Calculated properties

Crystal, Symmetry, System, Functional, Workfunction [eV]
Zr4NbZn5 intermetallic, "P4/mmm, No. 123", "(110) surface plane, 4.8 Å film", r2SCAN+SOC, 4.37